| Compound | Space group | Case | Theory | Remark | Result |
|---|---|---|---|---|---|
| CsRbV₂N₄ | F4̄3m | under uniaxial strain of +1% in the [110] direction | r²SCAN | - | ΔE vs. the undeformed cell 0.701 meV per atom; axial stress under uniaxial loading (tensile positive) 1.272 GPa |
| Ba₂Au₄ZnGaIn₂ | C222 | ε_biax = -1% in the (001) plane | MACE-MPA-0 (machine-learned potential) | - | ΔE vs. the undeformed cell 0.821 meV per atom; average in-plane normal stress (+ tensile, − compressive) -0.513 GPa |
| α-cristobalite silicon(IV) oxide | - | +3% axial strain along [001] at fixed cross-section | GGA-PBEsol | - | ΔE vs. the undeformed cell 1.849 meV per atom; axial stress under uniaxial loading (tensile positive) 1.341 GPa |
| Sn₄GeSi₃ | R3m | [11̄00]–[0001] shear strain: +2.25% | HISS | - | ΔE vs. the undeformed cell 1.578 meV per atom; shear component of the stress tensor 0.836 GPa |
| HgTe | F-43m | -4.5% biaxial strain in the (001) plane | HSE | - | ΔE vs. the undeformed cell 20.29 meV per atom; average in-plane normal stress (+ tensile, − compressive) -2.121 GPa |
| LiBiS₂ | R3̄m | ε_biax = -1.5% in the (0001) plane | DFT-LDA | - | ΔE vs. the undeformed cell 3.544 meV per atom; average in-plane normal stress (+ tensile, − compressive) -1.790 GPa |
| chalcopyrite BeSiN2 | I-42d | +2% biaxial strain in the (110) plane, other dimensions held | GGA-PBEsol | - | ΔE vs. the undeformed cell 11.83 meV per atom; average in-plane normal stress (+ tensile, − compressive) 11.12 GPa |
| YBi₃O₄Se₂ | Amm2 | ε_biax = +1% in the (001) plane | r2SCAN+rVV10 | - | ΔE vs. the undeformed cell 2.388 meV per atom; average in-plane normal stress (+ tensile, − compressive) 2.120 GPa |
| Cs₂MgH₄ | I4/mmm | +1.6% axial strain along [100] at fixed cross-section | GGA-PBEsol | - | ΔE vs. the undeformed cell 0.570 meV per atom; axial stress under uniaxial loading (tensile positive) 0.600 GPa |
| Li₇TaO₆ | R3 | under uniaxial strain of -1.2% in the [0001] direction | WC | - | ΔE vs. the undeformed cell 0.548 meV per atom; axial stress under uniaxial loading (tensile positive) -1.560 GPa |
| Mg5ZnO6 | R32 | +1% biaxial strain in the (0001) plane, other dimensions held | OFR2 | - | ΔE vs. the undeformed cell 1.975 meV per atom; average in-plane normal stress (+ tensile, − compressive) 3.096 GPa |
| chalcopyrite zinc tin diarsenide | I4̄2d | (001)-plane biaxial strain: +1%, cell clamped out of plane | r²SCAN | - | ΔE vs. the undeformed cell 2.149 meV per atom; average in-plane normal stress (+ tensile, − compressive) 1.333 GPa |
| MgCdS₂ | P4̄m2 | ε_biax = -3.6% in the (001) plane | PET-OMat-S+D3(BJ) (machine-learned potential) | - | ΔE vs. the undeformed cell 9.719 meV per atom; average in-plane normal stress (+ tensile, − compressive) -1.878 GPa |
| Zr₂Ir₃Cd₂ | R3̄m | under uniaxial strain of -1.2% in the [11̄00] direction | PET-OMat-S (machine-learned potential) | - | ΔE vs. the undeformed cell 1.205 meV per atom; axial stress under uniaxial loading (tensile positive) -1.686 GPa |
| FeCo₄Mn | P6/mmm | +2.4% axial strain along [0001] at fixed cross-section | MEAM (force field) | - | ΔE vs. the undeformed cell 6.149 meV per atom; axial stress under uniaxial loading (tensile positive) 6.978 GPa |
| A-type Y2O3 | P-3m1 | +1.8% shear strain between [0001] and [11-20] | r²SCAN | - | ΔE vs. the undeformed cell 1.204 meV per atom; shear component of the stress tensor 1.584 GPa |
| Cd₃Hg₂Se₅ | R3m | ε_biax = +0.5% in the (101̄0) plane | PBEsol+D3(BJ) | - | ΔE vs. the undeformed cell 0.316 meV per atom; average in-plane normal stress (+ tensile, − compressive) 0.301 GPa |
| In₃GaAlSb₅ | R3m | [0001]–[11̄00] shear strain: +3% | GGA-PBEsol | - | ΔE vs. the undeformed cell 1.823 meV per atom; shear component of the stress tensor 0.601 GPa |
| MgScCu₂ | Fm3̄m | ε_biax = +1% in the (111) plane | SevenNet-l3i5 (machine-learned potential) | - | ΔE vs. the undeformed cell 1.392 meV per atom; average in-plane normal stress (+ tensile, − compressive) 1.384 GPa |
| Sr₃CaO₄ | Pm3̄m | under uniaxial strain of -1% in the [001] direction | mBEEF | - | ΔE vs. the undeformed cell 0.952 meV per atom; axial stress under uniaxial loading (tensile positive) -1.785 GPa |
| Sb₂S₂Se | R3̄m | (0001)-plane biaxial strain: -2.25%, cell clamped out of plane | optB86b-vdW | doubtful | ΔE vs. the undeformed cell 10.29 meV per atom |
| Hg₄SSeTe₂ | I4̄2m | under uniaxial strain of +1.2% in the [110] direction | Stillinger-Weber (force field) | - | ΔE vs. the undeformed cell 0.595 meV per atom; axial stress under uniaxial loading (tensile positive) 0.542 GPa |
| boron nitride (BN) | Fmm2 | [001]–[100] shear strain: +2.25% | DFT-LDA | - | ΔE vs. the undeformed cell 4.827 meV per atom; shear component of the stress tensor 7.842 GPa |
| SbS₂ | C2/m | ε_biax = -0.5% in the (001) plane | r2SCAN+rVV10+SOC | - | ΔE vs. the undeformed cell 0.359 meV per atom; average in-plane normal stress (+ tensile, − compressive) -0.493 GPa |